First-principles data

Compound  Symmetry  Case  Method  Remark  Result
PdNi₂Si₂  I4/mmm  P = 4 GPa  r2SCAN meta-GGA  -  density of states within about 0.2 eV of the Fermi energy 0.573 states/eV per atom
GeF₄  C2/c  under biaxial strain of +3% in the (010) plane, other dimensions fixed  rVV10  -  ΔE vs. the undeformed cell 2.172 meV/atom; avg. in-plane stress (+ = tension) 0.720 GPa
Mg₃BeN₂O  P4/mmm  -  r2SCAN meta-GGA  doubtful  directionally averaged hole effective mass (harmonic mean) 1.205 m0
HfMnAu₆  C2/m  -  WC  -  magnetic moment per atom 0.53 μB per atom
Sr₂Ca₂AsBiO  I4mm  fixed Sr₂Ca₂SbBiO cell  LAK  -  calculated min. direct gap 1.343 eV
ZnCdNbN3  Cm  -  r2SCAN meta-GGA  -  strong-absorption onset (α = 10 μm⁻¹) 3.018 eV; reflectivity at 589 nm 24.09 %; RI at 589 nm 2.928; extinction coefficient κ (λ = 589 nm) 0.000; RI at 193 nm 2.137; extinction coefficient κ (λ = 193 nm) 1.811
CoRhCl₆  R3̄  P = 12 GPa  r2SCAN meta-GGA  -  lattice parameter along the a axis 5.459 Å; c-axis lattice parameter 15.31 Å; mass density 4.724 g cm⁻³; avg. NN distance r_NN 2.212 Å; shortest bond length from Co to its first coordination sphere 2.199 Å; longest Co bond length in the first coordination shell 2.199 Å
Gd₂NBi  P4/nmm  -  PBEsol+SOC  -  magnetic moment per atom 3.48 μB per atom